C<sub>6</sub>H<sub>6</sub>BNO<sub>4</sub> (No. 14) by HSE -> computed min. direct gap 3.50 eV, computed band gap with SOC 3.45 eV
SrLaAl4 (F-43m) by r²SCAN -> λ at the reflectance dip 610 nm, R at the reflectance dip 59 %